Simulation summary

According to BLYP, Al2Y8Zn (space group P-1) has a mean density of states in a window of roughly ±0.4 eV centred on EF of 1.120 states/eV per atom.
At the HSE06 level, the (010) surface of Sc2InN3 (space group C2/c) (9.6 Å film) shows a valence band maximum below the vacuum level of 4.7 eV.
At the HSE12s level, Cu2S3Si (space group Fdd2) shows a calculated E_gap of 2.4 eV. In the lab, Cu2S3Si (phase not stated) shows a band gap of 2.56 eV.
At the PBEsol level, Ru4RhNi (space group P3m1) shows a calculated E_gap of 0.0 eV.